[SevenNet-l3i5 (machine-learned potential)] Au7Ag2 (P-31m): mean atomic volume = 18.1 Å3/atom
[DFT (PBEsol)] MnNi8Pt2Pd (Amm2): mean atomic volume = 11.8 Å3/atom